wurtzite GaN, B_Ga–Mg_Ga center, charge 0, spin 1/2, about C1 symmetry, nucleus: Ga with 4 N at 1.93 to 1.96 Å, 3.5 Å from the atom with the most spin by PBEsol on HSE06 geometries (remark: the isotropic part lacks core polarization) → Fermi contact term for ⁶⁹Ga -16.0 MHz, dipolar hyperfine coupling T(⁶⁹Ga) (A∥ = A_iso + 2T) 0.57 MHz